With HSE, we obtain for Pd₉Sn₂Bi (P4/mmm) an elastic modulus C33 of 212.3 GPa, an elastic modulus C44 of 64.82 GPa and a Hill-averaged Poisson ratio of 0.340.